Task: estimate the MEAM (force field) result for Mn3Fe4 [C2/m, #12].
Answer: lowest optical phonon frequency at Γ (imaginary shown as negative) 88.58 cm^-1

Task: estimate the HSE12s result for PbSnTeS [Pmmm, #47].
Answer: calculated band gap Eg 0.00 eV

Q: What does DFT (PBEsol) give for Ag substituting for Pd (site 4 of 4) in YPd9In2 [P4/mmm] (1 in 18)?
A: The electronic density of states near the Fermi level (within about 0.4 eV) is 0.621 states/eV per atom.

Q: What does hybrid DFT (HSE06) give for Ga substituting for Sn in cubic BaSnO3 [Pm-3m] (1 in 8) (remark: doubtful: the moment doesn't fit the electron count, so bands are partly filled on this k-mesh)?
A: The calculated largest gap near EF is 2.396 eV, the calculated E_gap (HOMO-LUMO) is 0.000 eV, the net magnetic moment of the simulation cell (spin only) is 0.500 μ_B and the maximum local spin moment is 0.081 μ_B.
In experiments on undoped BaSnO3 (perovskite, Pm-3m), the band gap is 3.1 eV.

Q: What does hybrid DFT (HSE06) give for Li6AsPS2Se6 [Cm, #8]?
A: The E_form is -0.88 eV atom⁻¹.

Task: estimate the r2SCAN+D3(BJ) result for a (100)-oriented NbGeAs surface [P4/nmm, #129] (thickness t = 5.3 Å).
Answer: electronic density of states near the Fermi level (within about 0.2 eV) 0.833 states/eV per atom

Task: estimate the DFT (r2SCAN) result for the (11-20) surface of BaYPd2Ga2 [P-3m1] (4.5 Å film).
Answer: surface formation energy 1.00 J/m²

Task: estimate the DFT (r2SCAN) result for Cd5S2Se2Te [Cm, #8].
Answer: electron effective mass 0.11 m0